Compound, Symmetry, System, Theory, Isotropic ¹³C hyperfine coupling a [MHz], Axial ¹³C hyperfine coupling b (A∥ = a + 2b) [MHz], Net spin on the atom (in its Voronoi cell) [electrons], Net s spin on the atom (in its PAW sphere) [electrons], Net p spin on the atom (in its PAW sphere) [electrons]
4H-silicon carbide, P6₃mc, "Cr substitutional on Si (Cr_Si), 4H polytype, charge -2, spin 2, on the quasi-cubic site of Si, about C3v symmetry, nucleus: C with 3 Si at 1.83 Å and 1 Cr at 2.05 Å, 2.05 Å from the atom with the most spin", HSE, -12.3, -0.09, 0.000, -0.008, -0.033